First-principles data

Calculations on a C atom (bonded to H and 2 C; one of 3 alike) of intact adsorbed MgCp2 on amorphous InGaZnO4 with a surface OH density of 6.9 nm⁻² (coverage 0.86 per nm²) with r2SCAN on r2SCAN+rVV10 geometries (remark: one small patch, and a learned potential made the glass; the surface is metastable, as it has a lower form; partly dissociated, with a bond stretched by over 18%; a bond of the surface opens) yield a net Bader charge of the carbon atom in the ground state of -0.14 e, a final-state partial charge on C from Bader analysis, including the charge of the core hole of -1.25 e, a screening electrons gained by the adsorbate with the core hole (Bader count, which overstates charge transfer) of 0.21 and a range (max − min) of C 1s shifts over like atoms in the initial-state approximation of 0.29 eV. With ωB97X-D3(BJ), we obtain for gaseous CrF5⁺ (singlet, in loosely held pieces, cation of: chromium pentafluoride) (remark: a ground state's spin is unsure) a ZPVE of 0.302 eV, a lowest harmonic frequency of 36 cm⁻¹ and a highest vibrational frequency in the harmonic approximation of 962 cm⁻¹. With DD-RSH-CAM, we obtain for gold incorporated on the germanium sublattice (Au_Ge) in zinc blende GeSi a shortest Au–Si separation, defect charge +1 of 2.38 Å, a magnitude of the Au displacement from its lattice site for defect charge +1 of 0.16 Å, a shortest Au–Si separation, defect charge 0 of 2.37 Å, a magnitude of the Au displacement from its lattice site for defect charge 0 of 0.14 Å, a shortest Au–Si separation, defect charge -1 of 2.36 Å and a magnitude of the Au displacement from its lattice site for defect charge -1 of 0.09 Å. With DFT (r2SCAN), we obtain for a defect pair of gallium incorporated on the silicon sublattice and a hydrogen interstitial defect (Ga_Si–H_i) in α-quartz silica (net spin 1 μB at charge -1 and 0 μB at charge -2, in a metastable form at charge -2) (remark: it has rearranged away from the named sites; one charge is never the lowest (negative U); the pair isn't bound at some charges; such barriers missed their lab check, and real ones can be far lower) a classical e⁻ capture barrier (CCD curve crossing, q_initial = -1) of 0.32 eV, an electron capture barrier from Marcus theory (initial charge state -1) of 0.17 eV and a Marcus barrier for hole capture in charge state -2 of 1.76 eV. Calculations on an O atom (bonded to 2 In and 1 Ga; 2.61 Å from the defect) at an O vacancy holding two H (charge 0; as two H on metals; the missing O was bonded to 3 In and 1 Ga; nearest metals In at 2.2 Å, In at 2.2 Å, In at 2.2 Å, Ga at 2.3 Å and In at 3.1 Å) in amorphous In-Ga-Zn-O (In:Ga:Zn = 4:1:1) with LAK on r2SCAN geometries (remark: such values missed their lab check; a learned potential made the glass) yield a ¹⁷O quadrupole coupling constant (C_Q) of 4.48 MHz. Calculations on an O atom (bonded to 1 In and 3 Zn; 3.43 Å from the defect) at interstitial H (charge -1; as a hydroxyl; nearest metals Zn at 2.0 Å, Zn at 2.2 Å, Zn at 2.6 Å, In at 2.6 Å and Zn at 2.7 Å) in amorphous indium-zinc oxide (1:3 In:Zn) with DFT (r2SCAN) (remark: not checked against measurements; a learned potential made the glass; it may ionize in a larger cell; metals trap two of the electrons, and in HSE06 such forms are almost never as stable as charge +1; without the cell's charged background, about 0.2 eV higher per unit of positive charge; with the core hole its sign may differ) yield an O 1s XPS binding energy shift (initial-state approximation) referenced to the mean of all O sites in the defect-free film of 0.20 eV and an initial-state contribution to the O 1s binding energy shift, referenced to the same atom with no defect present of -0.26 eV. Calculations on an O atom (bonded to 1 In and 2 Ga; 2.70 Å from the defect) at an O vacancy holding one H (charge +1; as H on metal; the missing O was bonded to 2 In and 1 Ga; nearest metals Ga at 1.7 Å, In at 2.1 Å, In at 3.3 Å, In at 3.5 Å and Ga at 3.6 Å) in amorphous In-Ga-Zn-O (In:Ga:Zn = 2:3:1) with DFT (r2SCAN) (remark: not checked against measurements; a learned potential made the glass; without the cell's charged background, about 0.2 eV higher per unit of positive charge; with the core hole its sign may differ) yield an O 1s XPS binding energy shift (initial-state approximation) referenced to the mean of all O sites in the defect-free film of 0.16 eV and an initial-state contribution to the O 1s binding energy shift, referenced to the same atom with no defect present of 0.15 eV. With DFT (r2SCAN), we obtain for an O atom (bonded to 2 In, 1 Ga and 1 Zn; 2.77 Å from the defect) at interstitial H (charge -1; as H on metal; nearest metals In at 1.7 Å, Ga at 2.5 Å, Ga at 2.6 Å, Zn at 3.2 Å and Ga at 3.3 Å) in amorphous In-Ga-Zn-O (In:Ga:Zn = 2:2:1) (remark: such values missed their lab check; a learned potential made the glass; usually not the lowest form at this charge; includes a lasting rearrangement of the glass) a ¹⁷O quadrupole coupling constant (C_Q) of 6.28 MHz and a quadrupolar asymmetry parameter ηQ of 0.61. With ωB97X-D3(BJ), we obtain for gaseous HfCpMe2 (name: (cyclopentadienyl)dimethylhafnium) a shortest centre–ligand Hf–C bond distance of 2.239 Å, a longest Hf(center)–C(ligand) distance of 2.551 Å, a bond angle ∠(C–Hf–C) of 115 deg, a smallest C–Hf–Cp bond angle of 116 deg and a maximum C–Hf–Cp_cent angle of 129 deg. With PBE0-D3(BJ), we obtain for the gas-phase reaction NiCl2(PMe3)2 → NiCl(PMe3)2 + Cl (remark: a ground state's spin is unsure) a Ni-L bond length in the reactant (L = leaving ligand, bound through Cl) of 2.158 Å, a Σ(Wiberg-Mayer bond orders) to the leaving ligand of 0.46, a relaxed force constant of the dissociating bond of 171 N/m, a net Bader charge on the leaving group in the reactant of -0.61 e and a bond snapping energy (electronic, unrelaxed fragments) of 373 kJ mol⁻¹. Calculations on the reaction AlCl2* + F* + SiCl4(g) → AlCl3* + SiFCl3(g) at the added Al atom (originally bonded to 5 F) on AlF3/α-AlF3(01-12) with one AlF3 unit added (1.92 nm² cell) with ωB97M-V//r2SCAN+rVV10 (remark: not checked against measurements; a state may be metastable) yield a reaction energy for uptake of the ligand of -0.04 eV. With r2SCAN+rVV10, we obtain for the reaction [C2H5O]* + MoCl5 → Cl* + [C2H5O]MoCl4 at a full inhibitor layer of ethanol (bound by EtOH + OH* → C2H5O* + H2O; 5.6 per nm²), less one molecule per cell, on Cu2O(100) with 5.6 bridging OH per nm² (a model of copper's native oxide) (1.43 nm² cell) (remark: not checked against measurements; other bonds change too) a net reaction energy with reactants and products at infinite separation of -0.85 eV. Calculations on pyrrole adsorbed on fluorinated monoclinic HfO2(-111), with 18.3 F per nm² (coverage 0.76 per nm², intact) with r2SCAN+rVV10 (remark: the surface is metastable, as it has a lower form; a bond of the surface opens) yield a shortest bond length between an C atom of the adsorbate and an Hf atom of the surface of 3.06 Å, a shortest H-bond distance r(H···F), adsorbate N-H donor of 1.96 Å, a maximum change in C–C bond length upon adsorption of 0.020 Å and a largest change in d(C–N) from the free to the adsorbed molecule of -0.015 Å. With rev-vdW-DF2, we obtain for subsurface N_i in ZrSi2(021) (Si termination) (axes c < a < b, 1.6 N atoms/nm², most stable site up to 2.58 Å deep) (remark: a host atom moved far off its site) a maximum relaxation distance of any host atom of 1.41 Å and an E_strain(host) of 1.71 eV. With PBEsol on HSE06 geometries, we obtain for the divacancy (V_Si–V_Si) in c-silicon (charge -1, spin 1/2, about Cs symmetry, nucleus: Si with 3 Si at 2.37 to 2.44 Å, 4.36 Å from the atom with the most spin, mean of 2 alike) (remark: the ground state is unsure; may not be the lowest state of this charge; another electronic state than HSE06's; may be spin-contaminated; not the lowest state that a search found; the isotropic part lacks core polarization) a ²⁹Si isotropic hyperfine coupling constant of -174 MHz and a ²⁹Si dipolar hyperfine coupling T (A∥ = a_iso + 2T) of -7.39 MHz. With HSE06 ΔSCF on r2SCAN+rVV10 geometries, we obtain for a Cl atom (bonded to Ti of the surface) of reacted MoOCl4 (split into Cl3MoO (on O and Ti) and Cl (on Ti)) on bare (101) surface of anatase TiO2 (coverage 0.86 per nm²) (remark: not checked against measurements; other products may be lower) a ΔBE(Cl 2p3/2) vs. Cl bonded to Mo in MoOCl4(g) of -2.62 eV. Calculations on gaseous InMe(NHMe) (name: methyl(methylamido)indium) with ωB97X-D3(BJ) yield a distance between the central In atom and a coordinating C atom of 2.186 Å, an In-N internuclear distance of 2.031 Å and a θ_C-In-N of 114 deg. With HISS, we obtain for nickel incorporated on the silicon sublattice (Ni_Si) in 4H-silicon carbide (on the hexagonal site of Si, net spin 1 μB at charge +1 and 2 μB at charge 0) (remark: such values missed their lab check) a vertical emission energy for radiative capture of an electron by the defect in charge state +1 of 2.90 eV, a Franck-Condon photoionization energy for electron release from charge 0 of 3.52 eV, an Eem^vert (h⁺ capture, initial q = 0) of 0.16 eV and a vertical absorption energy for exciting a valence band electron to the defect at charge +1 of 0.78 eV. With transition-state theory on r2SCAN+rVV10, we obtain for MoCl5 adsorbed on a full inhibitor layer of methanethiol (bound by MeSH → CH3S* + ½ H2; 6.2 per nm²) on clean TiN(100) surface (1.78 nm² cell, gas at 10 Pa) (remark: not checked against measurements; it binds more strongly between the inhibitors; its electronic state is in doubt; the adsorbed precursor is ionized, so this holds only at about one per cell; with estimated vibrations) a log₁₀ of the equilibrium fractional surface coverage of the undissociated molecule at 400 °C, reactions excluded of -2.1. With DFT-PBEsol, we obtain for the band of the Ru-N stretch of NH bonded to C and Ru (one mode per cell) at the reacting site after the step aniline → NHPh* + H* (aniline dissociates at a bond to H) on bare Ru(0001) surface (1.0 nm² cell) (remark: not checked against measurements; the product may have lower forms) a per-cell infrared absorption intensity for light polarized normal to the surface of 3.0 km/mol. Calculations on *CF3C(O)O → *CF2C(O)O + *F over Ir(111) with RPBE//rev-vdW-DF2 (remark: not checked against measurements) yield a reaction energy at infinite separation of the adsorbed species of 0.95 eV. Calculations on an O atom (bonded to 3 Ga at 1.86 to 1.97 Å) in amorphous In-Ga oxide (In:Ga = 1:1) (defect-free, quenched sample 2) with DFT (r2SCAN) (remark: such values missed their lab check; a learned potential made the glass) yield a ¹⁷O quadrupole coupling constant (C_Q) of 4.95 MHz and a quadrupolar asymmetry parameter ηQ of 0.30. With ωB97M-V//ωB97X-D3(BJ), we obtain for the reaction HfCl3(OCH2CF3)(g) + e⁻ → HfCl3(g) + OCH2CF3⁻(g) (remark: not checked against measurements) a thermochemical threshold at 0 K of 2.92 eV. Calculations on germanium incorporated on the hafnium sublattice (Ge_Hf) in HZO in Pc (polar orthorhombic phase, Hf and Zr in alternate (001) planes, charge +1, spin 1/2, about C1 symmetry) with PBEsol on HSE06 geometries yield a summed spin population Σρ(Ge) of -0.01 electrons, a summed spin population Σρ(Hf) of -0.01 electrons, a summed spin population Σρ(O) of 1.02 electrons and a summed spin population Σρ(Zr) of -0.01 electrons.